{"formula": "calcite-type ScBO3", "sg": "R-3c", "case": "chlorine on the oxygen site (Cl_O)", "xc": "DD-RSH-CAM", "remark": "further charges may be stable", "(+/0) defect level above the top of the valence band [eV]": 7.31, "(+/0) defect level below the bottom of the conduction band [eV]": 1.08}
{"formula": "CuHg2InS4", "sg": "Pmn21", "case": "In on Cu's site", "xc": "r²SCAN with HSE06 band edges", "remark": "further charges may be stable", "(2+/+) defect level above the top of the valence band [eV]": 0.71, "(2+/+) defect level below the bottom of the conduction band [eV]": 0.01, "(+/0) defect level above the top of the valence band [eV]": 0.72, "(+/0) defect level below the bottom of the conduction band [eV]": 0.00}
{"formula": "monoclinic AuGeAs", "sg": "C2", "case": "hydrogen interstitial (H_i)", "xc": "r²SCAN with HSE06 band edges", "(+/0) defect level above the top of the valence band [eV]": 0.45, "(+/0) defect level below the bottom of the conduction band [eV]": 0.00}
{"formula": "sapphire (Al2O3)", "case": "yttrium–titanium defect pair (Y_Al–Ti_Al)", "xc": "HSE06", "(−/2−) defect level above the top of the valence band [eV]": 7.98, "(−/2−) defect level below the bottom of the conduction band [eV]": 0.12}
{"formula": "baddeleyite (ZrO2)", "case": "yttrium–magnesium defect pair (Y_Zr–Mg_Zr)", "xc": "PBE0", "remark": "the host may rearrange around Mg_Zr–Y_Zr(+1)", "(+/0) defect level above the top of the valence band [eV]": 1.11}
{"formula": "AlN", "case": "titanium–carbon defect pair (Ti_Al–C_N)", "xc": "r2SCAN", "remark": "C_N–Ti_Al(+4) may not be converged", "(4+/+) defect level above the top of the valence band [eV]": -0.68}
{"formula": "tetragonal CuGa2AsSe2", "sg": "I-4m2", "case": "copper vacancy (V_Cu)", "xc": "HSE06", "(0/−) defect level above the top of the valence band [eV]": 0.05, "(0/−) defect level below the bottom of the conduction band [eV]": 0.83}
{"formula": "monoclinic GeSi2As3", "sg": "C2/m", "case": "tellurium on the arsenic site (Te_As), Wyck. 4i, x/a = 0.04, y/b = 0, z/c = 0.33", "xc": "HSE06", "(+/0) defect level above the top of the valence band [eV]": 1.21, "(+/0) defect level below the bottom of the conduction band [eV]": 0.04}
{"formula": "cubic Tl3VSe4", "sg": "I-43m", "case": "thallium vacancy (Vac_Tl)", "xc": "HSE06", "remark": "further charges may be stable", "(0/−) defect level above the top of the valence band [eV]": 0.24, "(0/−) defect level below the bottom of the conduction band [eV]": 2.07}
{"formula": "trigonal Cs2PtC2", "sg": "P-3m1", "case": "hydrogen interstitial (H_i)", "xc": "HSE06", "(+/0) defect level above the top of the valence band [eV]": 0.49, "(+/0) defect level below the bottom of the conduction band [eV]": 1.44, "(0/−) defect level above the top of the valence band [eV]": 1.31, "(0/−) defect level below the bottom of the conduction band [eV]": 0.62}
{"formula": "CaAgSb", "sg": "Pnma", "case": "C on Sb's site", "xc": "HSE06", "(0/−) defect level above the top of the valence band [eV]": 0.00, "(0/−) defect level below the bottom of the conduction band [eV]": 0.42}
{"formula": "triclinic Sr2Sc2(B2O5)(BO3)2", "sg": "P-1", "case": "interstitial oxygen (O_i)", "xc": "HSE06", "remark": "further charges may be stable", "(0/2−) defect level above the top of the valence band [eV]": 2.36, "(0/2−) defect level below the bottom of the conduction band [eV]": 4.10}
{"formula": "orthorhombic CaAl4S7", "sg": "Pmn2_1", "case": "aluminum antisite on the sulfur site (Al_S), Wyckoff position 4b at (0.24, 0.82, 0.35)", "xc": "r²SCAN with HSE06 band edges", "remark": "further charges may be stable", "(2−/3−) defect level above the top of the valence band [eV]": 4.12, "(2−/3−) defect level below the bottom of the conduction band [eV]": 0.40}
{"formula": "InGa2Sb3", "sg": "Cc", "case": "Si on Ga's site, site 4a at 0.0 0.42 -0.0", "xc": "HSE06", "(+/0) defect level above the top of the valence band [eV]": 0.64, "(+/0) defect level below the bottom of the conduction band [eV]": 0.00}
{"formula": "triclinic BaZnP2O7", "sg": "P-1", "case": "chlorine on the oxygen site (Cl_O), Wyck. 2i, x/a = 0.3, y/b = 0.65, z/c = 0.43", "xc": "r²SCAN with HSE06 band edges", "(+/−) defect level above the top of the valence band [eV]": 4.42, "(+/−) defect level below the bottom of the conduction band [eV]": 2.09}
{"formula": "tetragonal Ag6SiO4(SeO4)", "sg": "I4_1/amd", "case": "strontium on the silver site (Sr_Ag), Wyckoff position 8e at (0, 0.25, 0.11)", "xc": "r²SCAN with HSE06 band edges", "(+/0) defect level above the top of the valence band [eV]": 0.65, "(+/0) defect level below the bottom of the conduction band [eV]": 0.16}
{"formula": "Zn2Si2AsP3", "sg": "C2", "case": "Nb on Si's site", "xc": "r²SCAN with HSE06 band edges", "(+/0) defect level above the top of the valence band [eV]": 0.68, "(+/0) defect level below the bottom of the conduction band [eV]": 1.21, "(0/−) defect level above the top of the valence band [eV]": 1.45, "(0/−) defect level below the bottom of the conduction band [eV]": 0.45}
{"formula": "CaAl2O4-II", "case": "magnesium on the aluminum site (Mg_Al), Wyckoff position 4e at (0.3, 0.1, 0.89)", "xc": "r²SCAN with HSE06 band edges", "(+/0) defect level above the top of the valence band [eV]": 0.92, "(+/0) defect level below the bottom of the conduction band [eV]": 5.34, "(0/−) defect level above the top of the valence band [eV]": 1.59, "(0/−) defect level below the bottom of the conduction band [eV]": 4.67}
{"formula": "tetragonal Ba3ZnON2", "sg": "P4/mmm", "case": "oxygen antisite on the nitrogen site (O_N)", "xc": "r²SCAN with HSE06 band edges", "remark": "further charges may be stable", "(+/0) defect level above the top of the valence band [eV]": 1.29, "(+/0) defect level below the bottom of the conduction band [eV]": 0.00}
{"formula": "coesite (SiO2)", "case": "copper interstitial (Cu_i)", "xc": "HSE06", "(2+/+) defect level above the top of the valence band [eV]": 1.38, "(2+/+) defect level below the bottom of the conduction band [eV]": 6.32, "(+/0) defect level above the top of the valence band [eV]": 6.04, "(+/0) defect level below the bottom of the conduction band [eV]": 1.67, "(0/−) defect level above the top of the valence band [eV]": 6.07, "(0/−) defect level below the bottom of the conduction band [eV]": 1.64}
{"formula": "sanbornite (BaSi2O5)", "case": "carbon on the oxygen site (C_O), 4c site (0.34, 0.25, 0.04)", "xc": "r²SCAN with HSE06 band edges", "remark": "further charges may be stable", "(2+/0) defect level above the top of the valence band [eV]": 0.84, "(2+/0) defect level below the bottom of the conduction band [eV]": 5.76, "(0/−) defect level above the top of the valence band [eV]": 3.63, "(0/−) defect level below the bottom of the conduction band [eV]": 2.97, "(−/2−) defect level above the top of the valence band [eV]": 5.08, "(−/2−) defect level below the bottom of the conduction band [eV]": 1.53}
{"formula": "Na2Se3", "sg": "Pnma", "case": "Na vacancy", "xc": "r²SCAN with HSE06 band edges", "remark": "further charges may be stable", "(0/−) defect level above the top of the valence band [eV]": 0.41, "(0/−) defect level below the bottom of the conduction band [eV]": 0.99}
{"formula": "alpha-Bi2Mo3O12", "case": "carbon on the oxygen site (C_O), Wyckoff position 4e at (0.38, 0.21, 0.43)", "xc": "HSE06", "(4+/3+) defect level above the top of the valence band [eV]": 2.34, "(4+/3+) defect level below the bottom of the conduction band [eV]": 1.34, "(0/2−) defect level above the top of the valence band [eV]": 2.69, "(0/2−) defect level below the bottom of the conduction band [eV]": 1.00}
{"formula": "tetragonal Cd4TeSeS2", "sg": "I-42m", "case": "iron on the cadmium site (Fe_Cd)", "xc": "HSE06", "(+/0) defect level above the top of the valence band [eV]": 0.29, "(+/0) defect level below the bottom of the conduction band [eV]": 1.30}